When Mg substituting for Rh at the Σ5 (310)[001] symmetric tilt grain boundary in RhAl with the CsCl structure (most compressed Rh substitutional site, solute coverage 1/0.84 nm⁻²) is calculated with r2SCAN (remark: not checked against measurements), the segregation energy from a substitutional site in bulk RhAl (negative if bound) is -0.20 eV.